First-principles data

At the DFT (PBEsol) level, triclinic Sn3Pb2CdTe5Se in P1 shows a unit cell dimension a of 4.401 Å, a lattice parameter b of 8.758 Å, a lattice constant c of 9.870 Å, a D_calc of 7.341 g/cc, a mean nearest-neighbour (NN) spacing of 3.025 Å and a mean bond length at the Se site for 6-fold coordination of 3.015 Å. According to DFT (r2SCAN), iron at the vanadium position (9-fold site) in tetragonal AlV3 in P4/mmm (1 of 24 replaced) (remark: doubtful) has a unit cell dimension a of 3.065 Å, a lattice constant c of 5.991 Å, a ⟨dNN⟩ (dopant site, 9-fold coordination) of 2.619 Å and a volume change per atom of 2.324 %. According to DFT (r2SCAN), tetragonal AlHg2AgSe4 in I-42m has a unit cell dimension a of 6.095 Å and a lattice constant c of 11.63 Å. According to DFT (r2SCAN), orthorhombic ordered Sc2CS0.5Se0.5 in Amm2 has a unit cell dimension a of 12.11 Å, a lattice parameter b of 3.477 Å, a lattice constant c of 6.023 Å, a D_calc of 4.123 g/cc, a mean nearest-neighbour (NN) spacing of 2.435 Å and a mean bond length at the Se site for 6-fold coordination of 2.747 Å. At the DFT (r2SCAN) level, chlorine at the selenium position (site 1 of 3) in orthorhombic HgSrGeSe4 in Ama2 (1 of 16 replaced) shows a unit cell dimension a of 10.88 Å, a lattice parameter b of 10.68 Å, a lattice constant c of 6.841 Å, a ⟨dNN⟩ (dopant site, 2-fold coordination) of 2.716 Å and a volume change per atom of -0.456 %. At the DFT (r2SCAN) level, cadmium at the aluminum position in tetragonal AlGa4Pd in I4/mcm (dopant: Cd, 12.5%) shows a unit cell dimension a of 6.394 Å, a lattice constant c of 9.988 Å, a ⟨dNN⟩ (dopant site, 10-fold coordination) of 2.815 Å and a volume change per atom of 0.903 %. According to DFT (r2SCAN), oxygen at the carbon position (site 2 of 5) in 15R-silicon carbide (1 of 35 replaced) has a unit cell dimension a of 3.079 Å, a lattice constant c of 37.80 Å, a ⟨dNN⟩ (dopant site, 4-fold coordination) of 2.005 Å and a volume change per atom of 0.126 %. According to hybrid DFT (HSE06), orthorhombic zinc metasilicate in Ibam has a unit cell dimension a of 9.399 Å, a lattice parameter b of 10.90 Å and a lattice constant c of 5.470 Å.